{"formula": "Li1 Lu1 S2", "sg": "#166", "xc": "DFT-PBEsol", "Debye temperature from elastic constants [K]": 321.9}
{"formula": "Ca2 Mg1 O3", "sg": "#164", "xc": "SG4", "Debye temperature from elastic constants [K]": 687.8}
{"formula": "Al5 P1 Sb4", "sg": "#160", "xc": "DFT-PBEsol", "Debye temperature from elastic constants [K]": 305.3}
{"formula": "Pb6 S5 Te1", "sg": "#12", "xc": "rev-vdW-DF2", "Debye temperature from elastic constants [K]": 208.3}
{"formula": "Cl1 S2 Tl1 Zr1", "sg": "#11", "xc": "HISS", "Debye temperature from elastic constants [K]": 176.6}
{"formula": "Cd2 F6 Sr1", "sg": "#162", "xc": "vdW-DF3-opt2", "Debye temperature from elastic constants [K]": 258.6}
{"formula": "Br6 In1 Na2 Sc1", "sg": "#146", "xc": "DFT-PBEsol", "Debye temperature from elastic constants [K]": 135.8}
{"formula": "HgZn2S3", "sg": "R3m", "xc": "DFT-PBEsol", "Debye temperature from elastic constants [K]": 256.6}
{"formula": "Mg2 Na1 P2 Rb1", "sg": "#99", "xc": "DFT-PBEsol", "Debye temperature from elastic constants [K]": 288.5}
{"formula": "NbRu3RhAl3", "sg": "Amm2", "xc": "DFT-PBEsol", "Debye temperature from elastic constants [K]": 506.4}
{"formula": "La4S4TeSe", "sg": "C2/m", "xc": "PET-OMAD-S (machine-learned potential)", "Debye temperature from elastic constants [K]": 172.2}
{"formula": "Bi1 Ca1 Mg1 P1 Sr1", "sg": "#36", "xc": "PET-MAD-S 1.6 (machine-learned potential)", "Debye temperature from elastic constants [K]": 248.2}
{"formula": "TaRh", "sg": "P4/mmm", "xc": "DFT-r2SCAN", "Debye temperature from elastic constants [K]": 322.2}
{"formula": "LaCu2InO4", "sg": "P-3m1", "xc": "AM05", "Debye temperature from elastic constants [K]": 272.0}
{"formula": "Ru2 W1", "sg": "#2", "xc": "DFT-PBEsol", "Debye temperature from elastic constants [K]": 386.9}
{"formula": "Sn4PbGeS2Te4", "sg": "Cm", "xc": "DFT-r2SCAN", "Debye temperature from elastic constants [K]": 177.0}